First-principles data

With PBE, we obtain for Te₃SeO₁₂ in #2 an energy relative to the composition-weighted average of TeO₃ and SeO₃ in their Pnma forms of 13.81 meV atom⁻¹.